Calculated properties

monoclinic HfO2(001) after amination to coverages of 3.8 nm⁻² bridging NH2 and 3.8 nm⁻² bridging OH, reaction [C6H5N]H* + HfCl4 → [C6H5N]HfCl3* + HCl at a full inhibitor layer of aniline (bound by aniline + NH2* → C6H6N* + NH3; 3.8 per nm²), less one molecule per cell,, 1.06 nm² surface unit cell
functional: rev-vdW-DF2//r²SCAN+rVV10
remark: not checked against measurements; the slab has a lower form
E(separated products) − E(separated reactants): -0.13 eV

clean (100) surface of TiN, reaction [C6H6N]* + GaMe3 → Me* + [C6H6N]GaMe2 (GaMe3 = trimethylgallium) at a full inhibitor layer of aniline (bound by aniline → C6H6N* + ½ H2; 4.5 per nm²), 1.78 nm² surface unit cell
functional: r²SCAN+rVV10
remark: not checked against measurements
reaction energy to the adsorbed products, relative to the separated reactants: 1.29 eV
E(separated products) − E(separated reactants): 1.33 eV